Calculated properties

We ran RPBE on rhombohedral CrBr$_3$ (remark: it relaxed far from the starting structure; the highest of several in any direction) and found that its Γ-point LO phonon wavenumber is 283 cm⁻¹.

In the lab, YbTe (Fm-3m) shows a zone-centre LO phonon of 145 cm⁻¹ (IR). We ran MS2 on NaCl-type YbTe (remark: the same as without the splitting, since it is a metal in MS2) and found that its highest zone-centre mode frequency (LO/TO splitting included) is 128 cm⁻¹.